PET-OMAD-S+D3(BJ) (machine-learned potential) gives GaLiS$_{2}$ (space group Cm) a total-energy difference E − E(ordered Pna21) of 120.8 meV per atom.
r²SCAN predicts that N$_{2}$SnZn (space group Pm) has a total-energy difference E − E(ordered Pna21) of 56.96 meV per atom.